amorphous InGaZnO₄ with a low mass density of 5.24 g cm⁻³, O atom (bonded to 1 In, 1 Ga and 1 Zn; to 1 In, 1 Ga and 2 Zn without the defect; 1.85 Å from the defect) at an O vacancy (charge +2; the missing O was bonded to 1 In and 3 Zn; nearest metals In at 2.2 Å, Zn at 2.3 Å, Zn at 2.4 Å, Zn at 2.5 Å and Ga at 3.6 Å) by LAK on r²SCAN geometries (remark: such values missed their lab check; a learned potential made the glass; includes a lasting rearrangement of the glass) → ¹⁷O quadrupole coupling constant (C_Q) 5.24 MHz